Calculated properties

Task: estimate the the study of a defect (r2SCAN+rVV10, against HSE06's band edges) result for an oxygen monovacancy (V_{O}) in Ba2HfO4 [I4/mmm, tetragonal].
Answer: defect's formation energy in mid-gap, under the growth that favours it -1.01 eV

Task: estimate the the study of a defect (r2SCAN, against HSE06's band edges) result for gallium at an interstitial site (Ga_{i}) in lead tetroxide [P42/mbc, tetragonal].
Answer: defect's formation energy in mid-gap, under the growth that favours it 3.85 eV and interstitial's formation energy in mid-gap, from its element -0.35 eV

Task: estimate the the study of a defect (r2SCAN, against HSE06's band edges) result for copper incorporated on the gallium sublattice (Cu_{Ga}) in β-gallia [C2/m, monoclinic].
Answer: defect's formation energy in mid-gap, under the growth that favours it 1.00 eV

Task: estimate the the study of a defect (r2SCAN+rVV10, against HSE06's band edges) result for palladium incorporated on the silver sublattice (Pd_{Ag}) in Ag2CdSnSeS3 [Cm, monoclinic].
Answer: defect's formation energy in mid-gap, under the growth that favours it 1.12 eV

Task: estimate the the study of a defect (r2SCAN, against HSE06's band edges) result for hydrogen at an interstitial site (H_{i}) in SrCaZn2As3 [C2/m, monoclinic].
Answer: defect's formation energy in mid-gap, under the growth that favours it 1.18 eV

Task: estimate the the study of a defect (r2SCAN+rVV10, against HSE06's band edges, with one trapped carrier's self-interaction removed) result for C on N's site in (NO2)AsF6 [C2/m].
Answer: defect's formation energy in mid-gap, under the growth that favours it 3.23 eV

Task: estimate the the study of a defect (r2SCAN, against HSE06's band edges) result for titanium incorporated on the platinum sublattice (Ti_{Pt}) in pyrite platinum dinitride.
Answer: defect's formation energy in mid-gap, under the growth that favours it 1.88 eV

Task: estimate the the study of a defect (r2SCAN, against HSE06's band edges) result for Cu on Zn's site in Zn2GaPN4 [I-4].
Answer: defect's formation energy in mid-gap, under the growth that favours it 2.12 eV and defect's formation energy in mid-gap on its cheapest site, under the growth that favours it 2.12 eV

Q: What does the study of a defect (r2SCAN, against HSE06's band edges) give for beryllium at an interstitial site (Be_{i}) in moganite (silicon(IV) oxide) [C2/c, monoclinic]?
A: The defect's formation energy in mid-gap, under the growth that favours it is 1.84 eV and the interstitial's formation energy in mid-gap, from its element is 0.36 eV.

Q: What does the study of a defect (r2SCAN, against HSE06's band edges) give for zinc at an interstitial site (Zn_{i}) in silver metagermanate [P212121, orthorhombic]?
A: The defect's formation energy in mid-gap, under the growth that favours it is 1.95 eV and the interstitial's formation energy in mid-gap, from its element is -1.08 eV.

Task: estimate the the study of a defect (r2SCAN+rVV10, against HSE06's band edges) result for lithium at an interstitial site (Li_{i}) in CsK2Au3Sb2 [R-3m, rhombohedral].
Answer: defect's formation energy in mid-gap, under the growth that favours it 0.51 eV and interstitial's formation energy in mid-gap, from its element -0.22 eV

Q: What does the study of a defect (r2SCAN, against HSE06's band edges) give for interstitial Ga in zinc-blende CdS [F-43m]?
A: The defect's formation energy in mid-gap, under the growth that favours it is 0.96 eV and the interstitial's formation energy in mid-gap, from its element is 0.96 eV.

Q: What does the study of a defect (r2SCAN, against HSE06's band edges) give for scandium incorporated on the silicon sublattice (Sc_{Si}) in cubic perovskite strontium metasilicate?
A: The defect's formation energy in mid-gap, under the growth that favours it is -1.14 eV.

Q: What does the study of a defect (r2SCAN, against HSE06's band edges) give for zinc at an interstitial site (Zn_{i}) in BaCaSi [Pnma, orthorhombic]?
A: The defect's formation energy in mid-gap, under the growth that favours it is 0.96 eV and the interstitial's formation energy in mid-gap, from its element is 0.70 eV.

Task: estimate the the study of a defect (r2SCAN, against HSE06's band edges) result for selenium at an interstitial site (Se_{i}) in Cd2GeAs4 [Pnma, orthorhombic].
Answer: defect's formation energy in mid-gap, under the growth that favours it 2.63 eV and interstitial's formation energy in mid-gap, from its element 1.51 eV

Q: What does the study of a defect (r2SCAN, against HSE06's band edges) give for selenium at an interstitial site (Se_{i}) in Y3AlO6 [Cmc21, orthorhombic]?
A: The defect's formation energy in mid-gap, under the growth that favours it is 4.64 eV and the interstitial's formation energy in mid-gap, from its element is 4.64 eV.

Q: What does the study of a defect (r2SCAN, against HSE06's band edges) give for a molybdenum-on-lutetium antisite defect (Mo_{Lu}) in orthorhombic lutetium molybdate?
A: The defect's formation energy in mid-gap, under the growth that favours it is 0.23 eV.

Task: estimate the the study of a defect (r2SCAN+rVV10, against HSE06's band edges, with one trapped carrier's self-interaction removed) result for Sb on Te's site in Cd4BeTe5 [I-4].
Answer: defect's formation energy in mid-gap, under the growth that favours it 0.47 eV and defect's formation energy in mid-gap on its cheapest site, under the growth that favours it 0.47 eV

Q: What does the study of a defect (r2SCAN+rVV10, against HSE06's band edges) give for iron incorporated on the tin sublattice (Fe_{Sn}) in Ag2CdSnSe2S2 [C2, monoclinic]?
A: The defect's formation energy in mid-gap, under the growth that favours it is 1.02 eV.

Task: estimate the the study of a defect (r2SCAN, against HSE06's band edges) result for palladium incorporated on the germanium sublattice (Pd_{Ge}) in hafnium germanate [I41/a, tetragonal].
Answer: defect's formation energy in mid-gap, under the growth that favours it 2.01 eV

Task: estimate the the study of a defect (r2SCAN, against HSE06's band edges) result for fluorine at an interstitial site (F_{i}) in GeSi7O16 [P3121, trigonal].
Answer: defect's formation energy in mid-gap, under the growth that favours it 1.44 eV and interstitial's formation energy in mid-gap, from its element -1.11 eV

Q: What does the study of a defect (r2SCAN, against HSE06's band edges) give for cobalt incorporated on the indium sublattice (Co_{In}) in WZ indium monoarsenide?
A: The defect's formation energy in mid-gap, under the growth that favours it is 1.42 eV.

Q: What does the study of a defect (r2SCAN+rVV10, against HSE06's band edges) give for interstitial Cl in In7Te10 [R32]?
A: The defect's formation energy in mid-gap, under the growth that favours it is 0.99 eV and the interstitial's formation energy in mid-gap, from its element is -0.74 eV.

Task: estimate the the study of a defect (r2SCAN+rVV10, against HSE06's band edges) result for nitrogen at an interstitial site (N_{i}) in Sr3PdAs2 [Pnma, orthorhombic].
Answer: defect's formation energy in mid-gap, under the growth that favours it 1.09 eV and interstitial's formation energy in mid-gap, from its element 0.06 eV

Task: estimate the the study of a defect (r2SCAN, against HSE06's band edges) result for beryllium at an interstitial site (Be_{i}) in Bi3ScO6 [R-3, rhombohedral].
Answer: defect's formation energy in mid-gap, under the growth that favours it 1.58 eV and interstitial's formation energy in mid-gap, from its element -2.24 eV

Q: What does the study of a defect (r2SCAN, against HSE06's band edges) give for thallium incorporated on the titanium sublattice (Tl_{Ti}) in barium hexatitanate [P-1, triclinic]?
A: The defect's formation energy in mid-gap, under the growth that favours it is 2.02 eV.

Q: What does the study of a defect (r2SCAN+rVV10, against HSE06's band edges) give for iron incorporated on the indium sublattice (Fe_{In}) in BaIn2Se4 [Fddd, orthorhombic]?
A: The defect's formation energy in mid-gap, under the growth that favours it is 0.36 eV.

Task: estimate the the study of a defect (r2SCAN, against HSE06's band edges) result for gold incorporated on the mercury sublattice (Au_{Hg}) in HgCd4S5 [R3m, rhombohedral].
Answer: defect's formation energy in mid-gap, under the growth that favours it 1.15 eV

Q: What does the study of a defect (r2SCAN, against HSE06's band edges) give for vanadium incorporated on the tin sublattice in stannic sulfide [Fd-3m, cubic]?
A: The defect's formation energy in mid-gap, under the growth that favours it is 0.89 eV.

Q: What does the study of a defect (r2SCAN, against HSE06's band edges) give for palladium incorporated on the silver sublattice (Pd_{Ag}) in Ag2HgGeSeS3 [Cm, monoclinic]?
A: The defect's formation energy in mid-gap, under the growth that favours it is 1.06 eV.

Q: What does the study of a defect (r2SCAN, against HSE06's band edges) give for Ni on B's site in AgHg2BS4 [Pmn21]?
A: The defect's formation energy in mid-gap, under the growth that favours it is 0.93 eV and the defect's formation energy in mid-gap on its cheapest site, under the growth that favours it is 0.93 eV.

Q: What does the study of a defect (r2SCAN, against HSE06's band edges, with one trapped carrier's self-interaction removed) give for magnesium at an interstitial site (Mg_{i}) in scandium(III) oxide [R-3c, rhombohedral]?
A: The defect's formation energy in mid-gap, under the growth that favours it is -1.07 eV and the interstitial's formation energy in mid-gap, from its element is -1.07 eV.